CuNi2Au3Ag3In6 (space group R3); r2SCAN meta-GGA; volume: 19.2 Å³/atom
ZrNi3Ge2 (space group P6_3/mmc); GGA-PBEsol; density of states within about 0.4 eV of the Fermi level: 0.643 states/eV per atom
Ag5Al3 (space group R3m); HISS; calculated band gap: 0.00 eV
η-Ti3N2; PET-MAD-S 1.6 (machine-learned potential); shear modulus (Hill average): 104.3 GPa; Young's modulus (Hill average): 265.8 GPa; elastic constant C11: 376.5 GPa; elastic constant C12: 94.22 GPa; elastic constant C13: 114.8 GPa; elastic constant C33: 362.6 GPa
Ta8Ni (space group I4/mmm), (110) surface, 6.7 Å film; HSE06 hybrid DFT; work function: 4.93 eV
Y2CuGa (space group Fm-3m); mBEEF; calculated band gap: 0.00 eV
TiPd (space group P4/mmm), (110) facet, slab thickness = 15.8 Å; HISS; density of states within about 0.2 eV of the Fermi level: 0.681 states/eV per atom
VIr2Zn (space group P4/mmm), (110) facet, slab thickness = 5.9 Å; rev-vdW-DF2 (remark: doubtful: it includes the strain energy of another functional's geometry); surface energy: 2.74 J/m2
YPtAg (space group P2_1/m); GGA-PBEsol; density of states within about 0.4 eV of the Fermi level: 0.472 states/eV per atom
W3Cr2 (space group P4/mmm), (110) facet, slab thickness = 8.6 Å; GGA-PBEsol; work function: 4.91 eV
Fe5PtPd3Ni (space group P4mm); HSE06 hybrid DFT (remark: doubtful: it includes the strain energy of another functional's geometry); energy of formation: -0.33 eV/atom
Pt2Ni3Al5 (space group P4/mmm), (101) facet, slab thickness = 8.7 Å; PET-OMAD-S (machine-learned potential); surface energy: 2.06 J/m2
MnCuGa (space group P-6m2); BEEF-vdW; density of states within about 0.2 eV of the Fermi level: 0.484 states/eV per atom; mean Fermi velocity: 4.623 10⁵ m/s; spin polarisation near the Fermi level: -25.17 %; largest spin moment on one atom: 2.985 μB
SrCuNiP2 (space group I-4m2), (100) facet, slab thickness = 6.0 Å; HSEsol; work function: 3.64 eV
Ta4B3Sn (space group P6_3/mmc), point defect Sn(Ta)^{0} (6-fold site), 48-atom cell, chemical potentials of the pure elements; DFT-LDA (remark: doubtful: it includes the strain energy of another functional's geometry); defect formation energy: 5.97 eV
As10Te3 (space group R-3m), point defect As(i)^{0}, As-rich limit, 52-atom supercell; r2SCAN+D3(BJ); defect formation energy: 2.41 eV
GaAl2BN4 (space group I-4), (100) facet, slab thickness = 4.2 Å; GGA-PBEsol; surface energy: 2.03 J/m2
Ta3Pt4, film, in (110) orientation,, around 7 angstroms thick, outermost tantalum swapped out for molybdenum; r2SCAN meta-GGA (remark: doubtful); work function: 4.80 eV
Y3NpH8 (space group Pm-3m); GGA-PBEsol (remark: not the ground state); energy of mixing from NpH2 and YH2 in the Fm-3m structure: 2.380 meV/atom; Poisson's ratio (Hill average): 0.263; longitudinal speed of sound in a polycrystal: 4.968 km/s; transverse speed of sound in a polycrystal: 2.818 km/s; elastic Debye temperature: 413.9 K
SrCu2O2 (space group Fddd); RS-DDH; calculated widest gap near the Fermi level: 3.302 eV; calculated gap between filled and empty levels: 3.302 eV; vs experimental value: SrCu2O2 (I41/amd): band gap = 3.2 eV (p-type)
La3Bi2Te (space group Immm), (100) facet, slab thickness = 9.2 Å; optPBE-vdW; density of states within about 0.2 eV of the Fermi level: 0.632 states/eV per atom
tetragonal tungstia (space group P4/ncc), point defect In(W), 1 out of 8; r2SCAN meta-GGA (remark: doubtful); net spin moment of the cell: 3 μB; largest spin moment on one atom: 1.233 μB
BaPdN (space group P42/mmc), neutral N vacancy, 24-atom cell; mBEEF; density of states within about 0.4 eV of the Fermi level: 0.514 states/eV per atom
MgLuScB6 (space group P-6m2); PET-MAD-S 1.6 (machine-learned potential); transverse speed of sound in a polycrystal: 4.982 km/s; elastic Debye temperature: 749.1 K
CrRu2 (space group C2/m), (100) surface, 13.9 Å film; HSE06 hybrid DFT (remark: doubtful: it includes the strain energy of another functional's geometry); surface energy: 2.92 J/m2
YFeIrSi2 (space group I-4m2), point defect Co(Fe), 1 out of 5; r2SCAN+rVV10; substitution energy: -0.65 eV
Co3NiSiGe (space group Pmn21), (100) surface, 5.5 Å film; GGA-PBEsol; mean distance to the nearest neighbour: 2.311 Å; distance between the film's outermost nuclei: 4.092 Å; shortest distance between two atoms: 2.257 Å
Ti2NbIn (space group Fm-3m), (110) facet, slab thickness = 11.6 Å; r2SCAN+rVV10; surface energy: 2.13 J/m2
RbGdTe4 (space group P4/nbm), point defect S(Te), 1 out of 16; HISS; calculated widest gap near the Fermi level: 1.020 eV; calculated gap between filled and empty levels: 1.020 eV; net spin moment of the cell: 28 μB; largest spin moment on one atom: 7.095 μB
silicon monotelluride (SiTe) (space group P-3m1), 2D sheet, 2 ML; r2SCAN meta-GGA; work function: 3.83 eV
Cd5SSe2Te2 (space group Cm), (010) facet, slab thickness = 6.6 Å; HSE06 hybrid DFT; ionization energy: 5.98 eV
Lu2ScHfN4 (space group Cmmm); BEEF-vdW; density of states within about 0.4 eV of the Fermi level: 0.158 states/eV per atom